Simulation summary

Task: estimate the r²SCAN+rVV10 result for InGaTeSe (space group P3m1).
Answer: hole effective mass in the ab plane 0.88 m0 and hole eff. mass (c direction) 0.13 m0